Within MACE-MPA-0 (machine-learned potential), AlGa$_{2}$P$_{3}$ (100) in #36 (11.6 Å thick film) is found to have a surface energy of 0.6 J/m^2. The (11-20) surface of Ti4CN3 in R-3m (4.5 Å film) was studied in GGA-PBEsol, where its surface energy equals 3.4 J/m^2. Measurements on SiC (hexagonal, P63mc) find a mean surface energy of 3 J/m². Within MACE-MPA-0 (machine-learned potential), carborundum (10-10) in #194 (9.9 Å thick film) is found to have a surface energy of 1.6 J/m^2. Within LAK, NaBiO$_{2}$ (001) in #15 (9.6 Å thick film) (remark: doubtful: it includes the strain energy of another functional's geometry) is found to have a surface energy of 0.4 J/m^2.